PdNiAuIn2 (11-20) surface in P3m1, 4.4 Å slab by HSE06 (remark: doubtful: it includes the strain energy of another functional's geometry) → surface energy σ 0.90 J m⁻²